First-principles data

When a vanadium-for-tantalum substitution (4-fold site) in triclinic W₂Ta₂S₇Te [P1] (1-in-4 replacement) is calculated with rVV10 (remark: doubtful: it relaxed to a cell whose proportions differ from the given one's by over 8%), the density of states within about 0.4 eV of the Fermi level is 0.500 states/eV per atom, the net spin moment of the cell is 0.000 μB and the largest spin moment on one atom is 0.000 μB.
We ran GGA-PBEsol on orthorhombic NiPt₂V [F222] and found that its density of states within about 0.4 eV of the Fermi level is 1.022 states/eV per atom.